First-principles data

r²SCAN+rVV10 predicts that Er(NO3)3 in P21/c has a hole mass 2° off the c-axis of 6.5 m0, a mh* along b of 13 m0 and a hole effective mass at 2° from the normal to the bc plane of 28 m0.
r²SCAN+rVV10 gives C14H10F2N2O2 in P21/c a mh* along b of 3.5 m0 and a hole mass along the a-axis of 8.2 m0.
r²SCAN+rVV10 predicts that Na3TiCl7 in Cm has a hole effective mass along [101] of 0.71 m0.
r2SCAN gives MgTcF6 in P-31c a mh* (ab plane) of 38 m0.
r²SCAN+rVV10 predicts that Ag2HgGeTe2S2 in C2 has a mh* along b of 0.77 m0, a hole effective mass at 30° from the normal to the bc plane of 0.80 m0 and a hole mass 30° off the c-axis of 1.4 m0.
r2SCAN predicts that HgP2 in P43212 has a mh* (ab plane) of 0.86 m0 and a c-axis hole mass mh,c of 0.38 m0.
r²SCAN+rVV10 predicts that Cs2Sb in Pnma has a hole mass along the a-axis of 1.2 m0, a mh* along b of 3.3 m0 and a c-axis hole mass mh,c of 6.7 m0.
r2SCAN gives NiAs-type NiSe a mh* (ab plane) of 0.85 m0 and a c-axis hole mass mh,c of 0.29 m0.
r²SCAN+U predicts that CuMgMn4O8 in P1 has a mh* at 20° from [101] of 1.7 m0, a mh* at 26° from [1−10] of 4.2 m0 and a mh* at 15° from [11−1] of 14 m0.
r²SCAN+rVV10 predicts that KBa2PaS5 in Immm has a mh* along b of 0.53 m0, a hole mass along the a-axis of 8.1 m0 and a c-axis hole mass mh,c of 13 m0.
r²SCAN+rVV10 predicts that K2Tl2Se2S in C2/m has a hole effective mass at 5° from the normal to the bc plane of 0.19 m0, a mh* along b of 1.1 m0 and a hole mass 5° off the c-axis of 4.0 m0.
r²SCAN+rVV10 predicts that Cs2Ca2NpS6 in C2/m has a mh* along b of 2.0 m0, a hole eff. mass (9° from a) of 2.4 m0 and a mh* (9° from c*) of 5.1 m0.
r2SCAN predicts that SrBPO5 in P3121 has a mh* (ab plane) of 8.5 m0 and a c-axis hole mass mh,c of 0.62 m0.
r²SCAN+rVV10 gives AgI2 in P-1 a mh* at 30° from [111] of 0.16 m0, a mh* at 11° from [1−11] of 1.8 m0 and a mh* at 21° from [1−1−1] of 2.2 m0.
r²SCAN+U+rVV10 predicts that CsSrCo2Br8 in P-1 has a hole mass 6° off the c-axis of 4.2 m0, a mh* at 15° from [1−10] of 12 m0 and a mh* at 21° from [110] of 20 m0.
r²SCAN+rVV10 predicts that C11H9N3 in P-1 has a mh* at 8° from [1−1−1] of 13 m0 and a mh* at 9° from [1−11] of 14 m0.
r2SCAN predicts that Rb2Tl2PoO6 in C2/m has a hole effective mass at 7° from the normal to the bc plane of 7.0 m0, a mh* along b of 8.5 m0 and a hole mass 7° off the c-axis of 42 m0.
r²SCAN+rVV10 gives Li2Ca3Cl8 in Cmce a mh* along b of 1.2 m0, a c-axis hole mass mh,c of 7.6 m0 and a hole mass along the a-axis of 48 m0.
r²SCAN+rVV10 predicts that AlAsS4 in I-4 has a mh* (ab plane) of 1.6 m0 and a c-axis hole mass mh,c of 1.8 m0.
r²SCAN+rVV10 predicts that BiGaTe in Cm has a hole eff. mass (10° from a) of 0.27 m0, a mh* (10° from c*) of 0.62 m0 and a mh* along b of 1.3 m0.
r²SCAN+rVV10 predicts that BaBiAlSe4 in P21/m has a mh* along b of 0.38 m0, a mh* (2° from c*) of 2.1 m0 and a hole eff. mass (2° from a) of 4.1 m0.
r2SCAN gives Fr2Al2As2O7 in Imm2 a mh* along b of 3.4 m0, a hole mass along the a-axis of 6.8 m0 and a c-axis hole mass mh,c of 29 m0.
r2SCAN predicts that Sr8Ga16S31 in P1 has a hole mass along the a-axis of 3.1 m0 and a hole mass 19° off the (010) normal of 34 m0.
r2SCAN gives Rb2BaPu3O12 in R-3m a mh* (ab plane) of 10 m0.